{"compound": "MgCuAl2", "space_group": "Cmcm", "system": "(001) surface, 14.1 Å film", "method": "LDA", "remark": "doubtful: it includes the strain energy of another functional's geometry", "surface energy σ [J/m^2]": 1.64}
{"compound": "Cl2InY", "space_group": "R3m, #160", "system": "isolated sheet, number of layers: 3", "method": "PBE+D3(BJ)", "cleavage energy [J/m^2]": 0.26}